compound  space group  theory  result  expt.
cubic NaSbO3  No. 227  r2SCAN meta-GGA  clamped-ion dielectric permittivity ε(∞) 3.19; lowest optical phonon frequency 118 1/cm; highest Γ-point phonon frequency including LO–TO splitting 823 1/cm; frequency ω for in-phase motion of sodium and its periodic copies 154 1/cm  -
montroydite (HgO)  Pnma  r2SCAN meta-GGA  clamped-ion dielectric permittivity ε(∞) 5.56; lowest zone-centre optical mode frequency 36 1/cm; highest Γ-point phonon frequency including LO–TO splitting 651 1/cm; wavenumber of the lowest infrared-active vibration 63 1/cm; zero-frequency birefringence 0.93  -
Sr2CaF6  No. 71  r2SCAN meta-GGA  clamped-ion dielectric permittivity ε(∞) 2.17; lowest optical phonon frequency 117 1/cm; highest phonon frequency 421 1/cm  -
wurtzite BP  -  HSE06 hybrid DFT  clamped-ion dielectric permittivity ε(∞) 8.29; lowest zone-centre optical mode frequency 223 1/cm; highest Γ-point phonon frequency including LO–TO splitting 844 1/cm  BP (zinc-blende, F-43m): electronic permittivity = 8.2
K2Ti2O5  No. 12  r2SCAN meta-GGA  clamped-ion dielectric permittivity ε(∞) 3.37  -
Na2AuAs  Cmcm  r2SCAN meta-GGA  clamped-ion dielectric permittivity ε(∞) 13.19  -
NaAuF4  No. 127  r2SCAN meta-GGA  clamped-ion dielectric permittivity ε(∞) 2.40; lowest optical phonon frequency 49 1/cm; highest Γ-point phonon frequency including LO–TO splitting 624 1/cm; frequency ω for in-phase motion of sodium and its periodic copies 154 1/cm  -
PtSnS  No. 29  r2SCAN meta-GGA  clamped-ion dielectric permittivity ε(∞) 16.97; lowest zone-centre optical mode frequency 88 1/cm; highest Γ-point phonon frequency including LO–TO splitting 330 1/cm  -